DFT results

1. Zr₄AlC₂ (Cmcm): r²SCAN volume per atom 16.7 Å³/atom
2. Ti₀.₅Zr₀.₅S₃ (P2₁/m), random substitutional alloy: r2SCAN+rVV10 volume per atom 19.8 Å³/atom